DFT results

Task: estimate the DFT-r2SCAN result for Tb2Zn3Ge5(001) surface in Pm, No. 6.
Answer: E_surf 0.6 J m⁻²

Q: What does DFT-r2SCAN give for the (011) surface of Co2GeSi in P21 (no spin)?
A: The E_surf is 1.6 J m⁻².

Q: What does DFT-r2SCAN give for MnFeCo2(210) surface in Fm-3m, No. 225?
A: The E_surf is 2.7 J m⁻².

Task: estimate the DFT-r2SCAN result for the (210) surface of rock-salt LiBr in Fm-3m.
Answer: E_surf 0.2 J m⁻²